Computed values

| Crystal | Space group | Case | Method | Remark | Result |
|---|---|---|---|---|---|
| PtCo5 | No. 189 | - | r2SCAN+rVV10 | - | net spin moment 1.6 μB per atom |
| Ta3PtS4Te4 | R3m | - | r²SCAN | - | electronic DOS in a window of about ±0.4 eV centered on the Fermi energy 0.587 states/eV per atom |
| Hf2RuPt | No. 47 | - | GGA-PBEsol | doubtful: it relaxed to a cell whose proportions differ from the given one's by over 8% | volume 17 Å³/atom |
| Al2Si2O7 | No. 227 | - | optB88-vdW | - | me* 0.38 m_0 |
| ScB3N4 | P-43m | - | HSE | - | computed energy gap 4.2 eV |
| Mg3HfTi2Ag6 | No. 65 | - | LDA | - | net spin moment 0.0 μB per atom |
| CoPt2Pd5 | No. 139 | spins ferromagnetic | rSCAN | - | electronic DOS in a window of about ±0.4 eV centered on the Fermi energy 1.167 states/eV per atom; spin polarization near the Fermi level -27.29 %; highest spin magnetic moment among all atomic sites 2.333 μ_B |
| Cs2SrCdSb2 | P-4m2 | - | PET-OMAD-S (machine-learned potential) | - | volume 40 Å³/atom |
| Cu3Pd3C2 | No. 155 | - | GGA-PBEsol | - | E_f 0.3 eV atom⁻¹ |
| Cd3CaO4 | No. 65 | - | r²SCAN | - | computed energy gap 0.7 eV |
| TlRbLi2Te2 | No. 99 | - | HSE | - | computed Eg (direct) 2.079 eV |
| Rb4AgH5 | No. 166 | - | GGA-PBEsol | - | computed Eg (direct) 1.265 eV |